Q: What does PBE give for a 2D slab of HfVTe$_4$ (remark: doubtful)?
A: The electron work function is 4.61 eV.

Q: What does rev-vdW-DF2 give for a 2D slab of CaSnSe$_2$Te (on the lattice of PbSnSe2Te) (remark: doubtful)?
A: The electron work function is 5.55 eV.